Computed values

a single Rh adatom at an A-type step on Rh(111) with Mn in every other edge site was studied in RPBE (remark: the same calculation in r2SCAN+rVV10 missed its lab check on metal adatoms; the adatom is metastable, as it's lower once it enters or rearranges the surface; the added element's arrangement is assumed), where its adsorption energy at the step foot, relative to the free atom (negative = bound) equals -4.722 eV.

one Al atom on free-standing graphene with a single C vacancy under 2% biaxial tensile strain was studied in HSE06+rVV10 on r2SCAN+rVV10 geometries (remark: the same calculation in r2SCAN+rVV10 missed its lab check), where its binding energy at the global-minimum site with respect to the free atom, positive if bound equals 6.56 eV, its ΔE_TS for atom permeation, referenced to the gas-phase atom equals -6.12 eV, its relative energy of the deepest site (zero: adatom on pristine sheet) equals -5.26 eV and its transition-state energy for passing through the sheet, relative to an adatom on the pristine sheet equals -4.82 eV.

the gas-phase dissociative ionization e⁻ + AlH2(iPr) → AlH(iPr)⁺ + H + 2 e⁻ was studied in CCSD(T)//ωB97X-D3(BJ) (remark: not checked against measurements), where its 0 K thermochemical threshold energy equals 10.03 eV.

wurtzite AlN doped with 33.3% Gd on the cation sites (0 GPa, Al32Gd16N48 quasirandom supercell, single configuration) was studied in r2SCAN+rVV10 (remark: this method missed its lab check), where its ε_xx^∞ (x ⊥ c) equals 5.44 and its ion-clamped dielectric constant parallel to c equals 5.48.

Fe interstitial inside the layer of free-standing monolayer 2H-MoSe2 was studied in r2SCAN+rVV10 + SOC (remark: the same atoms are lower as another defect; such values missed their lab check), where its transition level ε(+/0) measured from the VBM equals 0.67 eV, its transition level ε(+/0) measured down from the CBM equals 0.80 eV, its (+1/0) transition level referenced to vacuum equals -4.81 eV, its transition level ε(0/−) measured from the VBM equals 1.20 eV, its transition level ε(0/−) measured down from the CBM equals 0.26 eV and its (0/-1) transition level referenced to vacuum equals -4.28 eV.

The band of the umbrella of CH3 bonded to Si (3 modes per cell) at the reacting site after the step O-H* + SiMe3(NMe2) → O-SiMe3* + HNMe2 on hydroxylated α-Al2O3(0001), with 15.3 bridging OH per nm² (1.4 nm² cell) was studied in PBEsol (remark: not checked against measurements; the product may have lower forms; rough, from few k-points), where its absolute IR intensity A per cell (E ∥ surface, both directions summed) equals 100 km/mol.

Within r2SCAN, w-GaN:(Zn,O) with Zn substituting 8.33% of cations and O substituting 8.33% of anions (zero stress, one Ga44Zn4N44O4 special quasirandom structure (SQS), single-domain) (remark: not checked against measurements) is found to have an elastic stiffness constant C11 of 342 GPa, an elastic stiffness constant C12 of 130 GPa, an elastic stiffness constant C13 of 96 GPa, an elastic stiffness constant C33 of 378 GPa and an elastic stiffness constant C44 of 90 GPa.

The reaction Hf* + F* + SiI4(g) → HfI* + SiFI3(g) at a top Hf atom (originally bonded to 5 F and 1 O) on amorphous HfO2 with 6.7 F/nm² (1.19 nm² supercell) was studied in ωB97M-V//r2SCAN+rVV10 (remark: not checked against measurements; one patch of a glass that a learned potential made; the surface is metastable, as it has a lower form), where its reaction energy of the ligand's uptake equals -0.36 eV.

Within PBE0-D3(BJ)//ωB97X-D3(BJ), the dipolar dissociation (DD) channel e⁻ + Mo(PF3)5 → [PF3]⁻ + [Mo(PF3)4]⁺ + e⁻ (gas phase) (remark: not checked against measurements) is found to have a 0 K thermochemical threshold energy of 10.14 eV.

Within r2SCAN, hydrogen at the coincidence-site-lattice interface between ruthenium (0001) and titanium (0001) (1 solute per 1.01 nm², 16:13 surface unit cell match, twist angle 13.9°, Ti strain 2.2% and 2.2%) (remark: this method missed its lab check; an idealized interface, with no sites tried inside the Ti; the conductor would break within itself first) is found to have a solute-induced change in the work of separation per solute atom in the Rice-Wang model, solute on the Ru side after fracture (negative = embrittling) of 0.12 eV and a change in work of separation per unit area (solute on the Ru fracture surface) of 0.02 J/m^2.

an isolated pair of neutral Sb and Tl atoms (lowest electronic state found, head-on collision, by centre-of-mass energy) was studied in scalar-relativistic CCSD(T) (remark: not checked against measurements; lacks spin-orbit coupling, which matters here), where its minimum interatomic separation R_min in a collision at 1 eV equals 2.196 angstrom, its minimum interatomic separation R_min in a collision at 3 eV equals 2.042 angstrom, its minimum interatomic separation R_min in a collision at 10 eV equals 1.810 angstrom, its minimum interatomic separation R_min in a collision at 30 eV equals 1.565 angstrom and its minimum interatomic separation R_min in a collision at 100 eV equals 1.287 angstrom.

SrPdSn3 (No. 107) (r2SCAN-optimized geometry) was studied in PBEsol + Boltzmann transport with a constant relaxation time (remark: the same calculation in r2SCAN missed its lab check on Hall coefficients for a constant mean free path; a component's sign depends on the scattering that is assumed), where its ordinary Hall coefficient R_0 at 295 K in a weak field parallel to a (negative for electron-like carriers) equals 2.69 ×10⁻¹⁰ m³/C, its weak-field ordinary Hall constant at 295 K for a c-axis field (positive if hole-like) equals 5.09 ×10⁻¹⁰ m³/C and its ordinary Hall coefficient R_0 in the weak-field limit at 295 K, averaged over directions (negative for electron-like carriers) equals 3.49 ×10⁻¹⁰ m³/C.

Within LAK on r2SCAN geometries, an O atom (bonded to 2 In, 1 Ga and 1 Zn at 1.89 to 2.42 Å) in amorphous 5:1:3 indium-gallium-zinc oxide (pristine, quenched model 4) (remark: such values missed their lab check; a learned potential made the glass) is found to have a ¹⁷O QCC (C_Q) of 3.63 MHz.

Within RPBE//rev-vdW-DF2, CN(ads) → C(ads) + N(ads) on Mo(111) (remark: not checked against measurements) is found to have a reaction energy at infinite separation of the adsorbed species of -0.17 eV.

NiAl (No. 221) (uniaxial tension along [100] superimposed on a constant hydrostatic pressure of 4 GPa, other stress components relaxed, stress and strain relative to the hydrostatic state) was studied in r2SCAN (remark: past the first instability in r2SCAN), where its transverse strain along [010] at 40% tensile strain equals -10.8 %, its transverse strain along [010] at 42.5% tensile strain equals -11.0 %, its transverse strain along [010] at 45% tensile strain equals -11.2 %, its transverse strain along [010] at 47.5% tensile strain equals -11.3 %, its transverse strain along [010] at 50% tensile strain equals -11.4 % and its transverse strain along [010] at 52.5% tensile strain equals -11.6 %.

Within r2SCAN molecular dynamics, the recoil ejection of S from the surface of monolayer of WS2 (kick 25° from the outward normal at a random open azimuth to the S atom, which has 3 S-W bonds to the surface and is outermost, 1.39 nm² cell at 0 K, one trajectory after a recoil of 6.614 eV) is found to have a local moment μ_S (within atomic spheres, t = 10.34 fs) of 0.00 μ_B, a local moment μ_S (within atomic spheres, t = 21.75 fs) of 0.00 μ_B, a local moment μ_S (within atomic spheres, t = 43.32 fs) of 0.18 μ_B, a local moment μ_S (within atomic spheres, t = 77.3 fs) of 0.98 μ_B, a local moment μ_S (within atomic spheres, t = 124.01 fs) of 1.07 μ_B and a local moment μ_S (within atomic spheres, t = 174.97 fs) of 1.10 μ_B.